Simulation summary

Hf₃Cr₃AsP₂ [P6̄2m, hexagonal]
functional: HSE06
formation energy: -0.55 eV atom⁻¹

SrIrSi [P213]
functional: HSE06
remark: doubtful: it includes the strain energy of another functional's geometry
formation energy: -0.74 eV atom⁻¹

HfZr₂Pt₄Sb₄ [I4̄2m, tetragonal], neutral missing Zr atom (v_Zr), vs. pure elements, 33 atoms/cell
functional: AM05
remark: doubtful: it includes the strain energy of another functional's geometry
E_form: 4.29 eV

CsF2 [I4/mmm], (001) surface, 14.2 Å film
functional: PBEsol
electron affinity (EA): 6.47 eV

Sr₂Au₃Ga [Pmm2, orthorhombic], neutral missing Au atom (v_Au) (next to 1 Au and 2 Ga), 24-atom supercell
functional: rev-vdW-DF2
density of states within about 0.4 eV of the Fermi energy: 0.516 states/eV per atom

Ag₂GeSTe₂ [Cmc2₁, orthorhombic]
functional: PBEsol
remark: without LO-TO splitting
maximum zone-center phonon frequency (no LO-TO splitting): 306 cm^-1

AlB2 [P6/mmm], Pd substituting for Al, 1 in 24
functional: PBEsol+DMFT
largest screened d-shell local moment in the paramagnetic phase: 0.025 μB
largest instantaneous d-shell magnetic moment: 0.855 μB

GdOs₂Si₂ [I4/mmm, tetragonal]
functional: PBEsol
density of states within about 0.4 eV of the Fermi energy: 0.601 states/eV per atom
spin polarisation in the vicinity of the Fermi level: -8.08 %
highest spin magnetic moment among all atomic sites: 7.006 μB